formula, space group, method, average interband ε₂ between 800 and 2500 nm
BaSr2Zn2Ge2, R-3m, r2SCAN+rVV10, 13
Bi2Cu2ScO4Te2, I4/mmm, r2SCAN+rVV10, 3.9